First-principles data

Compound	Symmetry	Case	expt.	Theory	Remark	Theoretical band gap [eV]
Al2SeSCl2	Pm	ε_[010] = -1.2%, uniaxial	-	LDA	-	3.40
Ruddlesden-Popper K3Zn2F7	-	-	-	LDA (VWN)	-	3.96
Mg4WTe3O16	C2	ε_biax = -3% in the (001) plane	-	HSE06	-	4.31
KVTe2O8	C2/m	-	-	LDA+U	-	0.00
TiAg	Fd-3m	-	-	HSE06	-	0.00
AgIn2AsS2	I-4m2	-	-	MS2	doubtful: the gap is so narrow that the bands may be crossed or inverted	0.14
CrFeCo4Al2	R-3m	-	-	r²SCAN	-	0.00
RbKCu2C4	P-4m2	at 4 GPa	-	DD-r²SCANH	-	3.35
Y2Zr2O7	Fd-3m	ε_[001] = +3.6%, uniaxial	-	AM05	-	2.85
Na4SrCS	P-6m2	-	-	SCAN	-	0.00
WPd2NiGe2	P-4m2	-	-	WC	-	0.00
TaNbSi2P2	Pm	on the lattice of TaNbAs2P2	-	r²SCAN	-	0.00
Zr3W2	I4/mmm	ε_[001] = +1.6%, uniaxial	-	LDA	-	0.00
Ge2ZnO2Cl2	C2/m	-	-	mBJ	-	3.22
Ag2AuAl	P4/mmm	-	-	MS1	-	0.00
HfSn2S5Se	Cm	at 1 GPa	-	LDA	-	0.40
Zn3Al2S5Se	R3	ε_biax = +1% in the (0001) plane	-	HSE06	-	3.33
Ba5LiZn4	P4/mmm	-	-	r²SCAN	-	0.00
BScN2	P-3m1	-	-	HSE06	-	1.10
VAu3	Pm-3m	lattice parameters set to VRh3 values	-	PBEsol	-	0.00
YbAu2	P6/mmm	-	-	LDA	-	0.00
Nb4Ir4Ga2BiSb	I-4	-	-	r²SCANh+SOC	-	1.14
CaCrO4	Imma	-	-	HSE06	-	3.90
HfNbS3Te	P3m1	ε_[1-100] = -1.5%, uniaxial	-	HSE06	-	0.00
MoTi5ZrN7	R3m	-	-	PBEsol+DMFT	-	0.00
Mg3CdZn2Se6	Cm	lattice parameters set to Mg3CdZn2S6 values	-	HSE06	-	3.31
SbSeBr	P63mc	-	SbSeBr (Pnma): band gap 1.92 eV (single crystal, photoconductivity spectrum)	MS1	-	1.12
C8H4N2Se2	P21/c	-	-	HSE06+D3	-	3.72
Sr2LuIn3O8	R-3m	-	-	r²SCAN+rVV10	-	2.34
HfGeO4	I41/a	ε_biax = -1.2% in the (110) plane	-	HSE06	-	6.22
VSn4Te10	P-3m1	-	-	HSEsol	-	0.00
C6H4N2O	P21/c	at 2 GPa	-	HSE06+D3	-	3.44